{"formula": "Os2Al3", "sg": "I4/mmm", "case": "antisite disorder, long-range order parameter 0.75, where 1 is ordered and 0 random, begun with parallel moments", "xc": "LDA on PBEsol geometries", "mean size of an atom's magnetic moment [μB]": 0.01, "largest size of an atom's magnetic moment [μB]": 0.74}
{"formula": "cobalt", "sg": "P6_3/mmc", "case": "hydrogen atoms inserted at random interstitial positions, defect-to-lattice-site ratio 12.0:100, initial spin moments aligned parallel", "xc": "r2SCAN on PBEsol geometries", "remark": "this functional tends to overestimate metals' moments", "mean size of an atom's magnetic moment [μB]": 1.56, "largest size of an atom's magnetic moment [μB]": 1.85}